A carbon–zirconium defect pair (C_N–Zr_Al) in w-AlN (charge -1, spin 1/2, about Cs symmetry, nucleus: C with 3 Al at 1.89 to 1.91 Å and 1 Zr at 2.14 Å, part of the defect, 2.14 Å from the atom with the most spin) was studied in HSE06 (remark: rough, as it's sensitive to the k-mesh), where its isotropic ¹³C hyperfine coupling constant equals -8.00 MHz and its ¹³C anisotropic hyperfine parameter b (A∥ = a + 2b) equals 1.63 MHz. A C atom (in CO; bonded to O, and to 3 Ta of the surface) of reacted CO2 (split into CO (on Ta) and O (on Ta)) on pristine Ta(110) (surface concentration Γ = 0.81 nm⁻²) was studied in PBEsol ΔSCF on r2SCAN+rVV10 geometries (remark: other products may be lower), where its C 1s binding energy (referenced to the Fermi level, calibrated to one measured line) equals 284.15 eV.